DFT results

monolayer WSe2 on VS2; r2SCAN+rVV10; unrelaxed work of separation: 0.325 J/m²; spacing: 3.33 Å; work function of the contact: 5.68 eV; change of vacuum level on adding the sheet: -0.439 eV
I41/amd Sn(110) on P6/mmm TaB2(0001), fit 3; r2SCAN+rVV10; work of separation: 3.10 J/m²; shortest distance across: 2.81 Å; contact potential: -0.347 eV
tin diselenide/tungsten ditelluride vdW heterojunction; r2SCAN+rVV10 with HSE06 band edges (remark: unreliable, as it has next to no gap; this method failed a lab check: barrier for holes); hole barrier from the lower sheet into the upper: 1.46 eV
4H-SiC with a Ta2Ti2O9 overlayer; r2SCAN with hybrid band edges (remark: a learned potential made the glass; this method failed a lab check: barrier for electrons); electron barrier: -0.0610 eV